1. BiSnAg in F-43m, cubic: LAK formation energy 0.23 eV per atom
2. Ru3CoAl4 in I4/mmm, (100) surface, 6.2 Å film: PBEsol density of states within about 0.2 eV of the Fermi level 0.975 states/eV per atom, spin polarisation near the Fermi level -17.95 %, largest spin moment on one atom 0.814 μB
3. Ta2HfSiGe in Pmc21, orthorhombic: PBEsol formation energy -0.60 eV per atom
4. WMo3S2Te6 in Cm, neutral Te vacancy (site 5 of 6), 24-atom cell, from the pure elements: rVV10 formation energy 2.65 eV